Simulation summary

## CoAu$_{2}$CuSn$_{4}$ (space group P3m1, trigonal)
PBEsol results
formation energy: -0.15 eV per atom

## Mg8La (space group I4/mmm), (110) surface, 6.8 Å film
optB88-vdW results
density of states within about 0.2 eV of the Fermi level: 0.528 states/eV per atom

## In$_{3}$Ga$_{2}$As$_{2}$Sb$_{3}$ (space group F222, orthorhombic), cadmium substituting for indium (CdIn) (next to 4 As), 1 in every 9 substituted
HSE06 results
calculated gap between filled and empty levels: 0.000 eV

## Y$_{4}$Ag$_{2}$InGa (space group R$\bar{3}$m, rhombohedral), (11$\bar{2}$0) surface, 12.8 Å thick
r2SCAN results
density of states within about 0.2 eV of the Fermi level: 0.651 states/eV per atom

## CuAu-type NbIr, beryllium substituting for iridium (BeIr), 1 in every 16 substituted
r2SCAN-L results
density of states within about 0.4 eV of the Fermi level: 0.791 states/eV per atom

## ZrTi$_{2}$Nb$_{2}$N$_{5}$ (space group I4mm, tetragonal)
HSE06 results
density of states within about 0.2 eV of the Fermi level: 0.331 states/eV per atom

## Ru$_{3}$Rh$_{2}$CoAl$_{6}$ (space group Immm, orthorhombic), (001) surface, 18.8 Å thick
HSE06 results
calculated band gap: 0.00 eV

## CuGaTi2O6 (space group R3), Pd substituting for Cu, 1 in 4
HSEsol results
remark: doubtful
calculated widest gap near the Fermi level: 1.464 eV